{"formula": "ordered Mg0.5Zn0.5O", "sg": "P3m1", "case": "neutral Mg-on-Zn antisite (Mg_Zn) (site 2 of 2), 32-atom supercell", "xc": "DFT (PBE)", "mean outward NN displacement Δr around the defect [Å]": -0.018, "greatest distance moved by any host atom [Å]": 0.020}
{"formula": "Cd3ZnS3Se", "sg": "R3m", "case": "neutral Se-on-S antisite (Se_S), 32-atom supercell", "xc": "DFT (r2SCAN)", "mean outward NN displacement Δr around the defect [Å]": 0.087, "greatest distance moved by any host atom [Å]": 0.100}
{"formula": "ordered Sc0.75Al0.25N", "sg": "C2/m", "case": "neutral Al vacancy (V_Al), 32-atom supercell", "xc": "DFT (r2SCAN)", "mean outward NN displacement Δr around the defect [Å]": 0.180, "greatest distance moved by any host atom [Å]": 0.187}
{"formula": "Al6PAs3Sb2", "sg": "Pmm2", "case": "neutral Sb vacancy (V_Sb) (site 1 of 2), 24-atom supercell", "xc": "DFT (LDA)", "mean outward NN displacement Δr around the defect [Å]": -0.334, "greatest distance moved by any host atom [Å]": 0.506}
{"formula": "InAlN2", "sg": "I-42d", "case": "neutral Al vacancy, 32-atom cell", "xc": "DFT (PBE)", "mean outward NN displacement Δr around the defect [Å]": 0.279, "greatest distance moved by any host atom [Å]": 0.280}
{"formula": "Zr3Ag4Ge2", "sg": "P31m", "case": "neutral Ge vacancy (V_Ge), 27-atom supercell", "xc": "DFT (PBE)", "mean outward NN displacement Δr around the defect [Å]": -0.072, "greatest distance moved by any host atom [Å]": 0.419}
{"formula": "Fe2Ni", "sg": "Immm", "case": "neutral Fe vacancy (V_Fe), 27-atom supercell", "xc": "DFT (PBEsol)", "mean outward NN displacement Δr around the defect [Å]": -0.027, "greatest distance moved by any host atom [Å]": 0.122}
{"formula": "theta-Al2O3", "case": "neutral Al vacancy (V_Al) (4-fold site), 30-atom supercell", "xc": "DFT (PBEsol)", "mean outward NN displacement Δr around the defect [Å]": 0.099, "greatest distance moved by any host atom [Å]": 0.138}